{"compound": "Sr3AgPd2Zn3Ga3", "space_group": "Cm", "method": "DFT (r2SCAN)", "D(E) averaged from about 0.4 eV below to about 0.4 eV above E_F [states/eV per atom]": 0.425, "maximum zone-centre vibrational frequency of the computational cell [cm^-1]": 214.0}
{"compound": "In₇N₃As₃Sb", "space_group": "Imm2, no. 44", "system": "uniaxially strained by -1.6% along [001]", "method": "DFT (r2SCAN)", "average volume per atom [Å3/atom]": 23}
{"compound": "ordered Ga₀.₂₅Al₀.₇₅P₀.₅Sb₀.₅", "space_group": "P-4m2, no. 115", "system": "+2% axial strain along [001] at fixed cross-section", "method": "DFT (r2SCAN)", "theoretical electronic band gap [eV]": 1.1}
{"compound": "AlInCuLiTeS₃", "space_group": "P1, no. 1", "method": "PET-OMAD-S+D3(BJ) (machine-learned potential)", "Voigt–Reuss–Hill shear modulus [GPa]": 21.00, "modulus of elasticity (Hill average) [GPa]": 56.08, "maximum zone-centre vibrational frequency of the computational cell [cm^-1]": 434.8, "energy of mixing ΔE_mix (reference states: LiCuInAlTe₄ and LiCuInAlS₄, both in space group I-4) [meV per atom]": 20.36, "Poisson's ratio (Voigt–Reuss–Hill average)": 0.336, "longitudinal sound speed in the polycrystalline material [km s⁻¹]": 4.453}
{"compound": "In2Al2NP3", "space_group": "Amm2", "method": "DFT (r2SCAN)", "D_calc [g/cm^3]": 4.047, "average nearest-neighbor distance [Å]": 2.221, "cell length a [Å]": 3.893, "b [Å]": 7.635, "lattice parameter c [Å]": 10.78, "⟨d_NN⟩ (P site, 4-fold coordination) [Å]": 2.436}
{"compound": "AgYF₄", "space_group": "P4/mmm, no. 123", "method": "DFT (PBEsol)", "bulk modulus [GPa]": 88}
{"compound": "W₃Ti₂V", "space_group": "P4/mmm, no. 123", "method": "r2SCAN+SOC", "average volume per atom [Å3/atom]": 15}
{"compound": "ordered InAs₀.₂₅P₀.₂₅Sb₀.₅", "space_group": "Cm, no. 8", "system": "strained +3.6% in shear between [010] and [100]", "method": "hybrid DFT (HSE06)", "theoretical electronic band gap [eV]": 0.3}
{"compound": "SnCrO₂", "space_group": "P6₃/mmc, no. 194", "method": "DFT (PBEsol)", "minimum optical phonon frequency ω_min at the Γ point (imaginary modes negative) [cm^-1]": 35.73}
{"compound": "BiZn₃I₃", "space_group": "Pm, no. 6", "method": "PET-OMat-S (machine-learned potential)", "average volume per atom [Å3/atom]": 38}
{"compound": "NiLa₂", "space_group": "I4/mcm, no. 140", "method": "HSEsol", "theoretical electronic band gap [eV]": 0.0}
{"compound": "Hf2Sn", "space_group": "I4/mmm", "method": "DFT (LDA)", "D(E) averaged from about 0.2 eV below to about 0.2 eV above E_F [states/eV per atom]": 0.495, "average Fermi velocity [10⁵ m/s]": 3.346}
{"compound": "ordered GeS₀.₅Te₀.₅", "space_group": "R-3m, no. 166", "method": "GW (G0W0 from r2SCAN)", "theoretical electronic band gap [eV]": 0.3}
{"compound": "CdPd₂La", "space_group": "R-3m, no. 166", "method": "PET-OMat-S (machine-learned potential)", "Voigt–Reuss–Hill shear modulus [GPa]": 25.68, "modulus of elasticity (Hill average) [GPa]": 68.35, "C11 [GPa]": 117.0, "C12 [GPa]": 61.12, "C13 [GPa]": 44.29, "C33 [GPa]": 85.75}
{"compound": "RuMgSi₂O₆", "space_group": "C2/m, no. 12", "method": "hybrid DFT (HSE06)", "theoretical electronic band gap [eV]": 2.6}
{"compound": "Ru₂Ti", "space_group": "Cmcm, no. 63", "method": "hybrid DFT (HSE06)", "D(E) averaged from about 0.2 eV below to about 0.2 eV above E_F [states/eV per atom]": 0.707}
{"compound": "MgB₂O₄", "space_group": "Cccm, no. 66", "method": "hybrid DFT (HSE06)", "formation energy per atom [eV per atom]": -2.5}
{"compound": "TiS₂", "space_group": "P6₃mc, no. 186", "method": "DFT (LDA)", "D(E) averaged from about 0.2 eV below to about 0.2 eV above E_F [states/eV per atom]": 0.265}
{"compound": "Al₂PtSr", "space_group": "R3m, no. 160", "method": "PET-OMat-S (machine-learned potential)", "Voigt–Reuss–Hill shear modulus [GPa]": 30.97, "modulus of elasticity (Hill average) [GPa]": 79.47, "C11 [GPa]": 147.1, "C12 [GPa]": 50.86, "C13 [GPa]": 27.36, "C33 [GPa]": 78.56}
{"compound": "TlRb₂I₃", "space_group": "Immm, no. 71", "method": "PET-OMat-S (machine-learned potential)", "formation energy per atom [eV per atom]": -1.3}
{"compound": "ordered In₀.₅Al₀.₅P₀.₅Sb₀.₅", "space_group": "Pmm2, no. 25", "system": "under 6 GPa pressure", "method": "HSE03", "theoretical smallest direct gap [eV]": 0.879}
{"compound": "CaMg2Sb2", "space_group": "P-3m1", "system": "at 6 GPa", "method": "GLLB-SC", "theoretical smallest direct gap [eV]": 2.316}
{"compound": "Ti3IrGa5", "space_group": "P-62m", "method": "DFT (r2SCAN)", "D(E) averaged from about 0.2 eV below to about 0.2 eV above E_F [states/eV per atom]": 0.636}
{"compound": "NaCl-type MgSe", "method": "PET-MAD-S 1.6 (machine-learned potential)", "orientation-averaged phonon thermal conductivity at 300 K [W m-1 K-1]": 10.71, "mean κ_lat of the monoisotopic crystal at T = 300 K [W m-1 K-1]": 11.04}
{"compound": "AuScBa₂O₆", "space_group": "Fm-3m, no. 225", "method": "MACE-MPA-0 (machine-learned potential)", "minimum optical phonon frequency ω_min at the Γ point (imaginary modes negative) [cm^-1]": 102.9}
{"compound": "GaAl2BSb4", "space_group": "Pm", "method": "TASK", "average electron effective mass [m_e]": 0.22}
{"compound": "AgNbHf", "space_group": "P4/nmm, no. 129", "method": "DFT (LDA)", "D(E) averaged from about 0.2 eV below to about 0.2 eV above E_F [states/eV per atom]": 0.842}
{"compound": "ZnBeS₂", "space_group": "Pmn2₁, no. 31", "method": "DFT (PBEsol)", "theoretical smallest direct gap [eV]": 2.703}
{"compound": "SnGdN", "space_group": "P4/nmm, no. 129", "method": "PBEsol+SOC", "net spin moment [Bohr magnetons per atom]": 2.2}
{"compound": "LiAlSi2O6", "space_group": "C222", "method": "hybrid DFT (HSE06)", "theoretical electronic band gap [eV]": 6.8}
{"compound": "Al₃WTi₂", "space_group": "Cmmm, no. 65", "method": "MS2", "D(E) averaged from about 0.2 eV below to about 0.2 eV above E_F [states/eV per atom]": 0.663}
{"compound": "ordered Mg₀.₄Cd₀.₄Hg₀.₂Se", "space_group": "Imm2, no. 44", "method": "DFT (r2SCAN)", "average volume per atom [Å3/atom]": 28}